Simulation summary

ωB97M-V//ωB97X-D3(BJ) run on Al⁺ formation from Al(AsH3)⁺ via AsH3 loss in the gas phase (remark: not checked against measurements) finished: dissociation energy at 0 K = 0.63 eV